{"compound": "BaBePH", "space_group": "P3m1", "system": "(11-20) surface, 9.9 Å film", "method": "PET-MAD-S 1.6 (machine-learned potential)", "specific surface energy [J/m2]": 0.62}
{"compound": "rhombohedral RhCo₃Sb₁₂", "space_group": "R3̄", "system": "Sb-site As (As_Sb) (next to 1 Co, 1 Rh and 2 Sb), substituted fraction x = 1/24", "method": "r2SCAN meta-GGA", "lattice constant a [Å]": 12.87, "cell parameter along the c axis [Å]": 7.848, "average distance from the impurity site to the 4 nearest atoms [Å]": 2.655, "volumetric strain based on volume per atom [%]": -1.075}
{"compound": "tetragonal LaPt₃Sb", "space_group": "I4mm", "system": "(100) facet, film thickness 12.5 Å", "method": "r²SCAN+D3(BJ)", "specific surface energy [J/m2]": 1.41}
{"compound": "tetragonal La₂Zn₄SnGe₃", "space_group": "P4̄m2", "system": "neutral Sn on the Ge site (Sn_Ge) (4-fold site), supercell size: 30 atoms, reference: pure elements", "method": "AM05", "remark": "doubtful: it includes the strain energy of another functional's geometry", "E_form [eV]": 0.14}
{"compound": "orthorhombic NbPtAu", "space_group": "Cmcm", "system": "(001) facet, film thickness 11.6 Å", "method": "r2SCAN meta-GGA", "average distance from each atom to its closest neighbor [Å]": 2.776, "film thickness (nucleus to nucleus) [Å]": 9.899, "minimum nearest-neighbour distance [Å]": 2.731}
{"compound": "trigonal Cd₈SSe₇", "space_group": "P3m1", "system": "neutral Se vacancy (V_Se) (site 1 of 7), periodic cell with 48 atoms", "method": "r2SCAN meta-GGA", "avg. 1NN radial relaxation around the defect (+ outward, − inward) [Å]": -0.495, "maximum host-atom displacement [Å]": 0.823}
{"compound": "Hf15Te10Br2", "space_group": "Cm", "system": "far pair", "method": "DFT (PBEsol)", "remark": "doubtful", "pair interaction energy (negative = attractive) [eV]": -0.015}
{"compound": "AgH4WNS4", "space_group": "I-4", "system": "P substituting for N, 1 in 4", "method": "HSE06+D3(BJ)", "remark": "doubtful: it includes the strain energy of another functional's geometry", "substitution energy [eV]": 2.26}
{"compound": "monoclinic Ga₃Al₂BAs₆", "space_group": "Cm", "method": "SOGGA11", "volume [Å³/atom]": 21.2}
{"compound": "cubic Cu₄ICl₃", "space_group": "P4̄3m", "method": "GFN1-xTB (tight binding)", "incompressibility [GPa]": 57}
{"compound": "InGa5TeSe5", "system": "neutral Ga vacancy (site 4 of 5) in a sheet, 36-atom cell", "method": "r²SCAN+rVV10", "remark": "doubtful", "work function φ [eV]": 5.54}
{"compound": "rhombohedral Sc₂CS", "space_group": "R3̄m", "system": "neutral Sc vacancy (V_Sc), supercell size: 28 atoms, reference: pure elements", "method": "r2SCAN meta-GGA", "E_form [eV]": 7.84}